Calculated properties

MgZnSe2 in R-3m
functional: PBE
conduction-band effective mass: 0.21 m₀

orthorhombic W3MoSe6Te2 in Pmm2, -1% [001] uniaxial strain
functional: LDA
remark: doubtful: the k-points may have missed a band edge, or a crossing of bands
conduction-band effective mass: 0.61 m₀